DFT results

TiHfPb2O6 (Pmm2), +1% biaxial (001) strain at constant perpendicular cell length by PBEsol => avg. NN distance rNN 2.043 Å, min. O–1NN distance 1.757 Å, largest O–ligand distance in the first coordination shell 2.236 Å
wurtzite AlN (P63mc) by r2SCAN => static k value 8; vs measured: static permittivity = 9.14 (wurtzite)
InSb-I by r2SCAN => D_calc 5.571 g/cm^3, avg. NN distance rNN 2.840 Å, lattice parameter a 6.558 Å, mean In-site bond distance (CN = 4) 2.840 Å; vs measured: density = 5.82 g/cm³ (sphalerite), a = 6.47 Å (zincblende)
SnCuAg2 (Pmn2_1), (001) plane strained biaxially by -1% by r2SCAN => largest Ag–ligand distance in the first coordination shell 3.024 Å, relative change in the (001) interplanar spacing 1.367 %
Zn6MgO7 (C2/m), -2.4% axial strain in the [010] direction by r2SCAN => me* 0.24 m_e
In2GaP3 (P3m1), +1.5% uniaxial strain along [0001], other dimensions held by HSE06@PBE => calculated Eg 1.2 eV
GaTlSeTe (Fmmm), ε = +2% along [100], all other strain components zero by PET-OMat-S (machine-learned potential) => E_strained − E_unstrained 2.531 meV per atom, tension-positive uniaxial stress 1.330 GPa
vacancy-ordered double perovskite SnCs2Br6 (Fm-3m) by PBE => GH 5.08 GPa, E_VRH 13.00 GPa, elastic constant C11 14.61 GPa, elastic constant C12 7.41 GPa, elastic constant C44 6.40 GPa